* gas-phase reaction Pd(allyl)(hfac) → Pd(hfac) + allyl, hfac: hexafluoroacetylacetonato: a collision-limit estimate on PBE0-D3(BJ) (remark: not checked against measurements) upper limit of log10 k∞ (k∞ in s⁻¹) at 200 °C -10.9, upper limit of log10 k∞ (k∞ in s⁻¹) at 300 °C -5.5, upper limit of log10 k∞ (k∞ in s⁻¹) at 400 °C -1.6
* antiparallel bilayer of PtS2 on HfS2 with its upper layer shifted 1/6 of the cell's long diagonal from AbC CbA stacking, sites lettered from the bottom, anions in capitals, strained to a common lattice, AbC AcB is at 1/3: r2SCAN+rVV10 (remark: not checked against measurements) stacking energy with respect to AbC AcB 49.39 meV per unit cell, distance from the top atomic plane of the lower layer to the bottom atomic plane of the upper layer 3.369 Å, potential step ΔV (upper minus lower vacuum) 47.6 mV
* elemental silicon (space group Fd-3m, #227), Ge_Si at the 30° Shockley partial, Burgers vector 1/6⟨112⟩, line along ⟨110⟩, glide plane (111), core structure: glide set, with its core atoms paired along the line, one defect per 15.4 Å of line: dielectric-dependent r2SCAN hybrid on r2SCAN geometries (remark: the same calculation in r2SCAN missed its lab check) defect–dislocation binding energy for q = 0, positive for attraction 0.06 eV
* a free-standing (010) film of 9 cation layers cut from θ (C2/m) Al2O3, indexed on a 11.8 × 2.9 × 5.6 Å cell, bare: r2SCAN+rVV10 (remark: this method missed its lab check) expansion (+) or contraction (−) of the 1–2 cation layer spacing relative to bulk (numbering starts at the outermost layer, both faces averaged) 0.2 %, expansion (+) or contraction (−) of the 2–3 cation layer spacing relative to bulk (numbering starts at the outermost layer, both faces averaged) 0.0 %, expansion (+) or contraction (−) of the 3–4 cation layer spacing relative to bulk (numbering starts at the outermost layer, both faces averaged) 0.5 %, expansion (+) or contraction (−) of the 4–5 cation layer spacing relative to bulk (numbering starts at the outermost layer, both faces averaged) 0.0 %
* adsorbate-free W(110), C atom (in C4H4; bonded to H and C, and to 3 W of the surface) of reacted thiophene (split into C4H4 (on W) and S (on W)), coverage 0.88 per nm²: r2SCAN ΔSCF on r2SCAN+rVV10 geometries (remark: not checked against measurements; other products may be lower) core-level C 1s binding-energy shift (relative to C bonded to H, C and S in gaseous thiophene, after adding the adsorbate-free surface's work function) -2.08 eV, initial-state part of the C 1s shift (relative to C bonded to H, C and S in gaseous thiophene, after adding the adsorbate-free surface's work function) 1.02 eV, final-state (screening) part of the C 1s shift (relative to C bonded to H, C and S in gaseous thiophene, after adding the adsorbate-free surface's work function) -3.10 eV
* non-resonant production of the Mg⁺/O⁻ ion pair by electron impact on gaseous MgO: r2SCAN-D4//ωB97X-D3(BJ) (remark: not checked against measurements) minimum energy thermochemically required for the reaction at 0 K 8.50 eV
* bare monoclinic-phase ZrO2 (-111) substrate, surface O atom (bonded to 2 Zr, and to Si of the adsorbate; 0.1 Å above the adsorbate-free surface's top heavy atom) beside reacted SiH2Cl2 (split into ClH2Si (on O and Zr) and Cl (on Zr)), coverage 0.75 per nm²: r2SCAN+rVV10 (remark: other products may be lower) shortest O–Zr bond 2.16 Å, longest O–Zr bond 2.27 Å, interatomic distance of the O-Si bond (substrate to adsorbate) 1.62 Å
* a-In–Ga–Zn–O with cation ratio In:Ga:Zn = 3:1:2, O atom (bonded to 2 In and 1 Ga; 2.96 Å from the defect) at an O vacancy holding two H (charge +2; as one H on metal and a hydroxyl; the missing O was bonded to 4 In; nearest metals In at 2.0 Å, In at 2.2 Å, In at 2.3 Å, In at 2.5 Å and Ga at 3.5 Å): HSE06 on r2SCAN geometries (remark: such values missed their lab check; a learned potential made the glass; includes a lasting rearrangement of the glass) NQCC C_Q for ¹⁷O 4.86 MHz